Computed values

W₂Mo₃S₅Se₅ (#8), neutral missing selenium atom (site 5 of 5), vs. pure elements, 30 atoms/cell
functional: rMS-RPBEl
remark: doubtful: it includes the strain energy of another functional's geometry
E_form: 2.33 eV

Ga4PAs2Sb (Pm), neutral Sb vacancy, 32-atom cell, from the pure elements
functional: LDA
remark: doubtful: it includes the strain energy of another functional's geometry
E_form: 2.45 eV

KPdH (Cmcm), neutral K vacancy, 36-atom cell, from the pure elements
functional: PBEsol
remark: doubtful
E_form: 2.32 eV

Pd2CuAl3 (P-3m1), neutral Pd-on-Cu antisite, 36-atom cell, from the pure elements
functional: SevenNet-l3i5 (machine-learned potential)
E_form: -1.22 eV

Au7AgIn6Sn2 (Pmm2), neutral Au-on-In antisite (site 4 of 4), 32-atom cell, from the pure elements
functional: optB88-vdW
remark: doubtful: it includes the strain energy of another functional's geometry
E_form: 0.58 eV

Zr2TiAl3 (P63/mmc), neutral Al-on-Zr antisite, 36-atom cell, from the pure elements
functional: BEEF-vdW
remark: doubtful: it includes the strain energy of another functional's geometry
E_form: 0.93 eV

KBiS₂ (#164), neutral bismuth-on-sulfur antisite, vs. pure elements, 36 atoms/cell
functional: HSE06
remark: doubtful: it includes the strain energy of another functional's geometry
E_form: 2.99 eV

Ca2Ag7Al3 (P2/m), neutral Ag-on-Al antisite (next to 7 Ag and 1 Al), 24-atom cell, from the pure elements
functional: MS-B86bl
remark: doubtful: it includes the strain energy of another functional's geometry
E_form: 0.48 eV

MgPd4As2 (P1), neutral As vacancy (site 2 of 4), 28-atom cell, from the pure elements
functional: PBEsol
E_form: 1.46 eV

MgHgZn₄Te₆ (#8), neutral interstitial copper atom, vs. pure elements, 36 atoms/cell
functional: AM05
remark: doubtful: it includes the strain energy of another functional's geometry
E_form: 2.08 eV

Bi₂Sb₄SeTe₈, neutral tellurium-on-bismuth antisite (next to 2 Se and 4 Te) in a sheet, vs. pure elements, 30 atoms/cell
functional: PBEsol
E_form: 1.31 eV

Y6Sb2AsTe3 (P-1), neutral Y vacancy (next to 3 Sb and 3 Te), 36-atom cell, from the pure elements
functional: r²SCAN+SOC
remark: doubtful: it includes the strain energy of another functional's geometry
E_form: 1.90 eV

Zr3Ti4As4 (Immm), neutral Ti-on-As antisite (9-fold site), 33-atom cell, from the pure elements
functional: MACE-MPA-0 (machine-learned potential)
E_form: 3.08 eV

BaMg2MnSe4 (P21/m), neutral Ba vacancy, 32-atom cell, from the pure elements
functional: HSE06
remark: doubtful: it includes the strain energy of another functional's geometry
E_form: 6.52 eV

CsNa₂SbSe₄ (#121), neutral antimony-on-sodium antisite, vs. pure elements, 32 atoms/cell
functional: r²SCAN
E_form: 3.43 eV

Mg₃Ga (#166), neutral missing magnesium atom (site 1 of 2), supercell of 32 atoms, under magnesium-rich conditions
functional: PBEsol
E_form: 0.61 eV

Ta₃Fe (#223), neutral missing iron atom, supercell of 32 atoms, under iron-rich conditions
functional: HSE06
remark: doubtful: it includes the strain energy of another functional's geometry
E_form: 2.30 eV

InGaAl₄Sb₆ (#6), neutral aluminum-on-indium antisite, vs. pure elements, 48 atoms/cell
functional: PBEsol+D3(BJ)
remark: doubtful: it includes the strain energy of another functional's geometry
E_form: -0.01 eV

ScZrCoSi₂ (#12), neutral missing zirconium atom, vs. pure elements, 30 atoms/cell
functional: PBEsol
E_form: 4.25 eV

AgSn5 (Fmmm), neutral Ag-on-Sn antisite (site 2 of 3), 24-atom cell, Sn-rich
functional: PBEsol
remark: doubtful
E_form: 0.27 eV

BaMg₆Ga₄ (#187), neutral missing gallium atom (8-fold site), vs. pure elements, 33 atoms/cell
functional: r²SCAN
E_form: 1.21 eV

Ti₂NbSi₆ (#21), neutral interstitial hydrogen atom, vs. pure elements, 36 atoms/cell
functional: PBEsol
E_form: 0.03 eV

Ta₄WRu₃ (#139), neutral missing tungsten atom, vs. pure elements, 32 atoms/cell
functional: r²SCAN-L
remark: doubtful: it includes the strain energy of another functional's geometry
E_form: 1.51 eV

Ca₂Cu₄PtGe₃ (#115), neutral missing germanium atom (4-fold site), vs. pure elements, 30 atoms/cell
functional: PET-OMAD-S (machine-learned potential)
E_form: 1.79 eV

CaTlSbCl6 (P312), neutral Sb interstitial, 27-atom cell, from the pure elements
functional: MACE-MPA-0 (machine-learned potential)
remark: doubtful
E_form: 1.54 eV

Ta₂WMoN₄ (#156), neutral tungsten-on-tantalum antisite (site 2 of 2), vs. pure elements, 32 atoms/cell
functional: r²SCAN+rVV10
remark: doubtful: it includes the strain energy of another functional's geometry
E_form: 1.50 eV

Pb₆SnS₇ (#71), neutral interstitial copper atom, vs. pure elements, 28 atoms/cell
functional: LDA
remark: doubtful
E_form: 1.24 eV

In₃BiTe₄ (#139), neutral bismuth-on-tellurium antisite (next to 1 Bi and 5 In), vs. pure elements, 32 atoms/cell
functional: r²SCAN+SOC
remark: doubtful: it includes the strain energy of another functional's geometry
E_form: 0.56 eV

Ba₃In₅ (#194), neutral missing barium atom (14-fold site), supercell of 32 atoms, under barium-rich conditions
functional: r²SCAN+SOC
E_form: 2.19 eV

ZrNbRu₂ (#225), neutral zirconium-on-ruthenium antisite, vs. pure elements, 32 atoms/cell
functional: SevenNet-l3i5 (machine-learned potential)
E_form: 0.85 eV

AuBi2Te (R-3m), neutral Te vacancy, 28-atom cell, from the pure elements
functional: r²SCAN
remark: doubtful
E_form: 0.75 eV

Sr₂Au₃Zn₄Al (#115), neutral gold interstitial, vs. pure elements, 30 atoms/cell
functional: r²SCAN+SOC
remark: doubtful: it includes the strain energy of another functional's geometry
E_form: 0.48 eV